Calculated properties

At the r²SCAN with HSE06 band edges level, C on Ga's site in alpha-Ga2O3 (space group R-3c) (remark: this method missed its lab check) shows a highest stable charge state of 1 e and a lowest stable charge state of 0.00 e.
According to DFT-r2SCAN, P substituting for Co at the coincidence interface of Si-terminated CoSi2(111) with Ta-terminated WC-type TaN(0001) (optimal segregation site, A = 0.86 nm² per solute, coincidence lattice of 7:12 surface meshes, azimuthal rotation 10.9°, TaN strained by -2.2% and -2.2%) (remark: an idealized interface, with no sites tried inside the TaN) has a shortest P–Si interatomic distance involving the solute of 2.37 Å, a shortest P–Ta interatomic distance involving the solute of 2.49 Å, an atoms-in-molecules (AIM) charge of the P solute atom of -1.19 e and a phosphorus solute atomic volume from Voronoi analysis of 14.7 Å3.
According to HSE06 on r²SCAN geometries, a Ga atom (bonded to 4 O; 3.99 Å from the defect) at an O vacancy holding one H (charge +1; as H on metal; the missing O was bonded to 1 In and 2 Ga; nearest metals Ga at 1.8 Å, In at 2.2 Å, Ga at 2.3 Å, Ga at 3.4 Å and Ga at 3.7 Å) in a-InGaO (In:Ga = 1:5) (remark: such values missed their lab check; a learned potential made the glass) has a ⁷¹Ga C_Q of 22.8 MHz.
At the DFT-r2SCAN level, an O atom (bonded to 2 Ga and 1 Zn; 3.43 Å from the defect) at an O vacancy (charge +2; the missing O was bonded to 1 Ga and 2 Zn; nearest metals Zn at 1.9 Å, Zn at 2.0 Å, Ga at 2.2 Å, Zn at 3.3 Å and Ga at 3.5 Å) in low-density a-InGaZnO₄ model with ρ = 5.24 g·cm⁻³ (remark: not checked against measurements; a learned potential made the glass; without the cell's charged background, about 0.2 eV higher per unit of positive charge; with the core hole its sign may differ) shows an O 1s binding energy shift without final-state effects, relative to the O average in the defect-free film of -0.25 eV and an initial-state O 1s core-level binding energy shift relative to the same atom in the defect-free structure of -0.03 eV.
According to optB88-vdW//rev-vdW-DF2, the reaction CH2CH* → CH2C* + H* on Si-terminated Mo5Si3(110) (remark: the same calculation in rev-vdW-DF2 missed its lab check; the barrier may be too low, as DFT didn't follow the whole path) has an activation energy from the adsorbed reactant of 0.84 eV.
At the ωB97X-D3(BJ) level, gaseous ZnCpEt⁺ (doublet, rearranged, cation of: (cyclopentadienyl)(ethyl)zinc) shows an energy of zero-point vibrations of 3.997 eV.
According to DFT-PBEsol, Mn on Mo's site at the 1/2⟨111⟩ edge dislocation in molybdenum (Mo) (space group Im3̄m) (Burgers vector b = 1/2⟨111⟩, ξ = ⟨112⟩, glide on (110), linear defect density of 1 per 7.7 Å) has a bulk value of the shortest Mn bond length of 2.7 Å, a Lowdin charge of Mn, bulk of 0.42 e and a m_Hirshfeld(Mn) in the bulk of 2.10 μB.
At the LAK on r²SCAN geometries level, an O atom (bonded to 1 In and 2 Ga; 3.12 Å from the defect) at interstitial H (charge -1; as H on metal; nearest metals In at 1.8 Å, Zn at 2.1 Å, In at 2.6 Å, Zn at 2.8 Å and In at 3.0 Å) in amorphous InGaZnO_x (In/Ga/Zn molar ratio 4/1/1) (remark: such values missed their lab check; a learned potential made the glass; usually not the lowest form at this charge) shows a C_Q (e²qQ/h) of ¹⁷O of 4.65 MHz.